DFT results

* amorphous SiO2 with 4.1×10¹⁴ OH/cm², reaction [C6H6N]* + MoO2Cl2 → Cl* + [C6H6N]MoO2Cl at a full inhibitor layer of aniline (bound by aniline + OH* → C6H6N* + H2O; 3.4 per nm²), less one molecule per cell,, A = 1.45 nm² per cell: HSE06-D3(BJ)//r2SCAN+rVV10 (remark: not checked against measurements; one patch of a glass that a learned potential made; the slab has a lower form) transition-state energy relative to the separated reactants 0.78 eV, activation barrier relative to the adsorbed state 1.58 eV, ΔE_r for forming the adsorbed products from the non-interacting reactants -0.10 eV, ΔE_rxn (separated reactants → separated products) 0.82 eV